| crystal | case | method | remark | charge state of lowest formation energy for EF from Ev to Ec of monolayer MoS₂ [e] |
|---|---|---|---|---|
| substitutional Cl at a non-bridging O site bonded to one Si, near the interface of amorphous SiO₂ on single-layer MoS₂ | 1.5 Å into the amorphous SiO2 from interface 1 | HISS | one site in one model; shallow levels aren't counted | 0.00 |
| H at an interstitial site near the interface between the MoS₂ monolayer and its amorphous Al₂O₃ overlayer | 0.4 Å into the amorphous Al2O3 from interface 1, bonded to 1 O at charge +1, bonded to 1 S at charge -1 | TASK | one site in one model; shallow levels aren't counted | 1 |
| O vacancy near the a-HfO₂/monolayer-MoS₂ interface | 2.2 Å into the amorphous HfO2 from interface 2, at a site bonded to 3 Hf | HSE06+D3(BJ) | one site in one model; shallow levels aren't counted; a lower structure may be missing | 2 |